| Formula | Space group | Theory | Remark | Result |
|---|---|---|---|---|
| SrRhCu | C2/m | DFT (r2SCAN) | - | free-carrier plasma frequency 3.17 eV; √⟨v_F²⟩ 3.89 ×10⁵ m/s; ρ_0 × λ 21.0 ×10⁻¹⁶ Ω m²; plasma frequency along the direction where it is lowest 2.08 eV; Drude plasma energy (maximum over directions) 4.05 eV; ρλ along the most favorable axis 11.8 ×10⁻¹⁶ Ω m² |
| SrIn5Al | P4/mmm | DFT (r2SCAN) | metallic, and in good metals electrons carry most of the heat | Pugh's ductility index (B/G) 2.29; speed of longitudinal sound waves 3.30 km s⁻¹; shear wave velocity 1.73 km s⁻¹; mean sound speed 1.94 km s⁻¹; Debye temperature 193 K; minimum lattice thermal conductivity 0.42 W/mK |